IrRh2Ni2Al5 [P4/mmm] by PET-OMat-S (machine-learned potential) → elastic modulus C44 113.2 GPa, isotropic Poisson ratio (VRH) 0.306, polycrystalline longitudinal sound velocity 5.920 km s⁻¹, isotropic aggregate V_S 3.129 km s⁻¹, θ_D from elastic constants 443.0 K
In₄Ga₂PAs₅ [C2, #5], point defect Sn_In (next to 3 As and 1 P), 1-in-12 replacement by r²SCAN → unit-cell parameter a 5.936 Å, cell parameter along the b axis 17.89 Å, lattice parameter c 5.936 Å, average of the 4 shortest interatomic distances from the doping site 2.622 Å, change in average atomic volume 0.968 %